Task: estimate the rev-vdW-DF2 result for ZrMoSiGe [No. 47] (at 3 GPa).
Answer: mean density of states in a window of roughly ±0.2 eV centred on E_F 0.564 states/eV per atom and avg. Fermi velocity v_F 5.383 10⁵ m/s

Task: estimate the GGA-PBE result for intermetallic MnCd₂Al [No. 225].
Answer: mean density of states in a window of roughly ±0.2 eV centred on E_F 0.556 states/eV per atom, avg. Fermi velocity v_F 5.006 10⁵ m/s, DOS spin polarization near E_F -38.53 % and maximum site-projected spin moment 3.592 μ_B

Q: What does GGA-PBE give for the palladium fluoride PdF₂ [No. 136] (at the lattice parameters of NiF₂) (remark: doubtful: the cells may be in different spin or electronic states, so their differences needn't come from the stated change)?
A: The mean density of states in a window of roughly ±0.2 eV centred on E_F is 0.665 states/eV per atom.

Q: What does r²SCAN give for MoVP₂I₂ [No. 187] (at 1.5 GPa)?
A: The mean density of states in a window of roughly ±0.2 eV centred on E_F is 0.451 states/eV per atom, the DOS spin polarization near E_F is 95.63 % and the maximum site-projected spin moment is 1.662 μ_B.

Q: What does optB88-vdW give for cubic TaC?
A: The mean density of states in a window of roughly ±0.2 eV centred on E_F is 0.317 states/eV per atom and the avg. Fermi velocity v_F is 9.554 10⁵ m/s.

Task: estimate the GGA-PBE result for B20 NiSi (uniaxial ε_[111] = +3.6%, ε_⊥ = 0).
Answer: mean density of states in a window of roughly ±0.2 eV centred on E_F 0.368 states/eV per atom

Q: What does GGA-PBEsol give for PtIr [R-3m]?
A: The mean density of states in a window of roughly ±0.2 eV centred on E_F is 1.344 states/eV per atom and the avg. Fermi velocity v_F is 4.863 10⁵ m/s.

Q: What does LAK give for intermetallic ThHg₂ [No. 194] (-3.6% biaxial (101̄0) strain at constant perpendicular cell length)?
A: The mean density of states in a window of roughly ±0.2 eV centred on E_F is 0.283 states/eV per atom.

Task: estimate the GGA-PBE result for the platinum palladium nickel germanide PtPd₂NiGe₄ [No. 6] (-1% [100] uniaxial strain).
Answer: mean density of states in a window of roughly ±0.2 eV centred on E_F 0.330 states/eV per atom, E_strain 0.561 meV atom⁻¹ and uniaxial stress (tension positive) -1.202 GPa

Q: What does GGA-PBEsol give for the hafnium titanium niobium nitride HfTiNb₂N₄ [No. 10] (+1.5% biaxial (001) strain at constant perpendicular cell length)?
A: The mean density of states in a window of roughly ±0.2 eV centred on E_F is 0.413 states/eV per atom, the E_strain is 9.703 meV atom⁻¹ and the avg. in-plane stress (+ = tension) is 9.893 GPa.

Q: What does GGA-PBE give for VTaSe4 [P-6m2] (-2% biaxial strain in the (0001) plane)?
A: The mean density of states in a window of roughly ±0.2 eV centred on E_F is 0.560 states/eV per atom, the DOS spin polarization near E_F is -9.55 % and the maximum site-projected spin moment is 1.214 μ_B.

Q: What does GGA-PBEsol give for PbSi₃CGe₃ [No. 25] (+2% biaxial (100) strain at constant perpendicular cell length)?
A: The mean density of states in a window of roughly ±0.2 eV centred on E_F is 0.207 states/eV per atom, the E_strain is 9.019 meV atom⁻¹ and the avg. in-plane stress (+ = tension) is 3.578 GPa.